Calculations on MgGePAs in I212121 with LDA yield a conduction-band effective mass of 0.11 m0. With r2SCAN+D3(BJ), we obtain for a 2D form of InSbSe in Pm, monoclinic (4-layer stack) (remark: doubtful: the gap is so narrow that the bands may be inverted) a conduction-band effective mass of 0.29 m0.